Simulation summary

(10-10)-oriented Sc3Pd2Cu surface [P-3m1, trigonal], d_slab = 8.0 Å | r2SCAN meta-GGA | mean distance to the nearest neighbour 2.681 Å | distance between the film's outermost nuclei 6.555 Å | shortest distance between two atoms 2.625 Å
(110)-oriented Sc3Au2Cu surface [P4/mmm, tetragonal], d_slab = 4.7 Å | r2SCAN meta-GGA | mean distance to the nearest neighbour 2.671 Å | distance between the film's outermost nuclei 2.538 Å | shortest distance between two atoms 2.582 Å
(10-10)-oriented CsMo3S3 surface [P6_3/m, hexagonal], d_slab = 8.0 Å | r2SCAN meta-GGA | mean distance to the nearest neighbour 2.628 Å | distance between the film's outermost nuclei 5.308 Å | shortest distance between two atoms 2.485 Å
(010)-oriented Li2CdGeS4 surface [Pmn2_1, orthorhombic], d_slab = 13.6 Å | HSE06 hybrid DFT | mean distance to the nearest neighbour 2.297 Å | distance between the film's outermost nuclei 11.59 Å | shortest distance between two atoms 2.212 Å
(001)-oriented PtNiSi surface [P4/nmm, tetragonal], d_slab = 12.0 Å | r2SCAN meta-GGA | mean distance to the nearest neighbour 2.366 Å | distance between the film's outermost nuclei 9.988 Å | shortest distance between two atoms 2.298 Å
(010)-oriented BaPd2Ga surface [Pmmn, orthorhombic], d_slab = 13.9 Å | r2SCAN meta-GGA | mean distance to the nearest neighbour 2.727 Å | distance between the film's outermost nuclei 12.91 Å | shortest distance between two atoms 2.521 Å
Y2Pt2Bi [P4/mbm], (100) surface, 7.9 Å film | r2SCAN meta-GGA | mean distance to the nearest neighbour 2.879 Å | distance between the film's outermost nuclei 5.923 Å | shortest distance between two atoms 2.836 Å
Ga2AlAsTe3 [Cm], (010) surface, 6.1 Å film | HSE06 hybrid DFT | mean distance to the nearest neighbour 2.493 Å | distance between the film's outermost nuclei 6.090 Å | shortest distance between two atoms 2.396 Å
(11-20)-oriented HgAsP surface [R3m, rhombohedral], d_slab = 5.1 Å | DFT (PBEsol) | mean distance to the nearest neighbour 2.564 Å | distance between the film's outermost nuclei 3.138 Å | shortest distance between two atoms 2.243 Å
Zr2Sn3Se10 [C2/m, monoclinic], isolated sheet, 2L | HSE06+D3 | mean distance to the nearest neighbour 2.669 Å | height between the outermost atoms 9.672 Å | mean spacing of the layers 6.385 Å
MnPdO4 [C2/m, monoclinic], isolated sheet, thickness 1 layer | r2SCAN+rVV10 (remark: not the ground state) | mean distance to the nearest neighbour 1.921 Å | height between the outermost atoms 1.967 Å | lattice constant a 2.927 Å | lattice constant b 5.108 Å
(110)-oriented Rh4Pt5Zn surface [P4/mmm, tetragonal], d_slab = 3.9 Å | r2SCAN meta-GGA | mean distance to the nearest neighbour 2.590 Å | distance between the film's outermost nuclei 2.775 Å | shortest distance between two atoms 2.546 Å
(10-11)-oriented TiNi6Ge6 surface [P6/mmm, hexagonal], d_slab = 7.5 Å | DFT (PBEsol) | mean distance to the nearest neighbour 2.397 Å | distance between the film's outermost nuclei 6.099 Å | shortest distance between two atoms 2.329 Å
(0001)-oriented Co3Ni surface [P6_3/mmc, hexagonal], d_slab = 7.9 Å | DFT (PBEsol) | mean distance to the nearest neighbour 2.389 Å | distance between the film's outermost nuclei 5.937 Å | shortest distance between two atoms 2.377 Å
Ag6Al [R-3], (0001) surface, 7.0 Å film | r2SCAN meta-GGA | mean distance to the nearest neighbour 2.829 Å | distance between the film's outermost nuclei 4.830 Å | shortest distance between two atoms 2.808 Å
(11-20)-oriented Zn4SSe2Te surface [R3m, rhombohedral], d_slab = 6.0 Å | HSE06 hybrid DFT | mean distance to the nearest neighbour 2.396 Å | distance between the film's outermost nuclei 4.800 Å | shortest distance between two atoms 2.272 Å
(001)-oriented MoPt2 surface [Immm, orthorhombic], d_slab = 16.5 Å | r2SCAN meta-GGA | mean distance to the nearest neighbour 2.714 Å | distance between the film's outermost nuclei 15.06 Å | shortest distance between two atoms 2.688 Å
CoAs2O6 [P-31m], (11-20) surface, 9.6 Å film | HSE06 hybrid DFT (remark: not the ground state) | mean distance to the nearest neighbour 1.795 Å | distance between the film's outermost nuclei 9.150 Å | shortest distance between two atoms 1.681 Å
(100)-oriented Co2Ni3Al2 surface [C2/m, monoclinic], d_slab = 11.2 Å | DFT (PBEsol) | mean distance to the nearest neighbour 2.374 Å | distance between the film's outermost nuclei 10.36 Å | shortest distance between two atoms 2.270 Å
MgNi4Ga3 [R-3m], (10-10) surface, 5.9 Å film | r2SCAN meta-GGA | mean distance to the nearest neighbour 2.396 Å | distance between the film's outermost nuclei 5.378 Å | shortest distance between two atoms 2.250 Å
(101)-oriented CaPd4In2 surface [I4/mcm, tetragonal], d_slab = 11.6 Å | r2SCAN meta-GGA | mean distance to the nearest neighbour 2.721 Å | distance between the film's outermost nuclei 11.09 Å | shortest distance between two atoms 2.622 Å
(11-20)-oriented Zr2GaC surface [R-3m, rhombohedral], d_slab = 6.6 Å | r2SCAN meta-GGA | mean distance to the nearest neighbour 2.346 Å | distance between the film's outermost nuclei 4.926 Å | shortest distance between two atoms 2.169 Å
AgCuAl2Se4 [I-42m], (100) surface, 11.2 Å film | r2SCAN meta-GGA | mean distance to the nearest neighbour 2.375 Å | distance between the film's outermost nuclei 11.65 Å | shortest distance between two atoms 2.209 Å
(100)-oriented bismuth oxyselenide surface [C2/c, monoclinic], d_slab = 4.1 Å | HSE06 hybrid DFT | mean distance to the nearest neighbour 2.243 Å | distance between the film's outermost nuclei 2.017 Å | shortest distance between two atoms 2.093 Å
(010)-oriented InBiS2 surface [C2/m, monoclinic], d_slab = 5.6 Å | r2SCAN meta-GGA | mean distance to the nearest neighbour 2.562 Å | distance between the film's outermost nuclei 4.015 Å | shortest distance between two atoms 2.447 Å
(110)-oriented Ti3Mo2Co surface [P4/mmm, tetragonal], d_slab = 8.7 Å | r2SCAN meta-GGA (remark: doubtful) | mean distance to the nearest neighbour 2.576 Å | distance between the film's outermost nuclei 6.535 Å | shortest distance between two atoms 2.444 Å
(001)-oriented ZrPdGe surface [Pnma, orthorhombic], d_slab = 11.5 Å | r2SCAN meta-GGA | mean distance to the nearest neighbour 2.617 Å | distance between the film's outermost nuclei 10.15 Å | shortest distance between two atoms 2.518 Å
VCo4Ga3, (100) film, about 8 Å thick ({110} on the underlying cubic axes), with Ir for the outermost Co | DFT (PBEsol) | mean distance to the nearest neighbour 2.442 Å | height between the outermost atoms 7.289 Å | distance from a replaced site to the nearest atom of the rest of the film 2.466 Å
Ca3Ga2Ge2 [Immm], (010) surface, 11.1 Å film | r2SCAN meta-GGA | mean distance to the nearest neighbour 2.732 Å | distance between the film's outermost nuclei 9.416 Å | shortest distance between two atoms 2.376 Å
(100)-oriented ZrCuGa surface [Pnma, orthorhombic], d_slab = 6.5 Å | r2SCAN meta-GGA | mean distance to the nearest neighbour 2.517 Å | distance between the film's outermost nuclei 5.783 Å | shortest distance between two atoms 2.402 Å
(100)-oriented WNiAl surface [Cmmm, orthorhombic], d_slab = 8.1 Å | r2SCAN meta-GGA | mean distance to the nearest neighbour 2.457 Å | distance between the film's outermost nuclei 6.210 Å | shortest distance between two atoms 2.364 Å
(100)-oriented Co2NiAl surface [I-4m2, tetragonal], d_slab = 9.1 Å | DFT (PBEsol) | mean distance to the nearest neighbour 2.402 Å | distance between the film's outermost nuclei 7.392 Å | shortest distance between two atoms 2.358 Å